DFT results

w-AlN, chromium incorporated on the aluminum sublattice (CrAl), charge +2, spin 1/2, about Cs symmetry, nucleus: N with 1 Cr at 1.81 Å and 3 Al at 1.97 to 1.98 Å, 1.81 Å from the atom with the most spin | HSE06 hybrid DFT | isotropic ¹⁴N hyperfine coupling a -4.54 MHz | axial ¹⁴N hyperfine coupling b (A∥ = a + 2b) 2.87 MHz | quadrupole coupling eQVzz/h of ¹⁴N -1.04 MHz | field-gradient asymmetry η 0.72 | net spin on the atom (in its Voronoi cell) -0.017 electrons | net s spin on the atom (in its PAW sphere) -0.002 electrons